DFT results

Crystal & System & Method & Remark & Et − Ev (+2/+1), Al0.25Ga0.75N [eV] & Et − Ev (+1/-1), Al0.25Ga0.75N [eV] \\
\hline
substitutional Al on the Si site near the interface of Si3N4 on the polar faces of Al0.25Ga0.75N & 2.6 Å deep in a-Si3N4 beyond interface no. 1 (metal-polar Al0.25Ga0.75N(0001)), site bound to 4 N & HISS & one site in one model; involves a charge at which the stack's own anions bond to each other; the defect moves or rebonds away from this site; not converged with the cell's size; the same calculation in HSE06 missed its lab check & 1.33 & 1.61 \\